formula & functional & remark & vertical height of Ag above the outermost atomic layer of the monolayer, charge state 0 [Å] & Bader (QTAIM) charge of the Ag atom, q = 0 [e] & net spin polarization N_↑ − N_↓ in the -1 charge state [Bohr magnetons] & nearest-neighbor Ag–S distance in charge state -1 [Å] & vertical height of Ag above the outermost atomic layer of the monolayer, charge state -1 [Å] & Bader (QTAIM) charge of the Ag atom, q = -1 [e] \\
\hline
Ag adatom on a freestanding 2H-WS2 monolayer & HSE06 & such sites, shapes and spins missed their lab check & 2.30 & 0.18 & 0.0 & 2.86 & 2.26 & -0.02 \\